r2SCAN ΔSCF on r2SCAN+rVV10 geometries run on half-monolayer (2×1) phase of O in triply coordinated sites on Mo(110), surface Mo atom (bonded to O and 10 Mo, and to S of the adsorbate; 1.1 Å below the adsorbate-free surface's top heavy atom) beside intact adsorbed thiophene, coverage = 0.89/nm2 (remark: its lab check passed, but had no case like this) finished: core-level Mo 3d5/2 binding energy (from the Fermi level, calibrated to one measured line) = 228.08 eV, core-level Mo 3d5/2 binding-energy shift (relative to the substrate's own line) = 0.18 eV, initial-state part of the Mo 3d5/2 shift (relative to the substrate's own line) = 0.34 eV, final-state (screening) part of the Mo 3d5/2 shift (relative to the substrate's own line) = -0.16 eV